First-principles data

low-density amorphous structure of InGaZnO₄ at 5.24 grams per cubic centimetre, H atom (neighbours Ga at 1.65 Å (which has 3 O), Zn at 1.94 Å (3 O); nearest O at 2.58 and 2.74 Å) at an O vacancy holding one H (charge 0; as H on metal; the missing O was bonded to 1 In, 1 Ga and 1 Zn; nearest metals Ga at 1.9 Å, Zn at 2.3 Å, In at 2.3 Å, Zn at 2.7 Å and In at 3.2 Å) by r²SCAN (remark: not checked against measurements; a learned potential made the glass; it may ionize in a larger cell; this form is never the stable one in HSE06) -> isotropic ¹H hyperfine coupling 40.5 MHz, principal ¹H hyperfine value (smallest in size) 37.3 MHz, principal ¹H hyperfine value (middle in size) 38.8 MHz, principal ¹H hyperfine value (largest in size) 45.3 MHz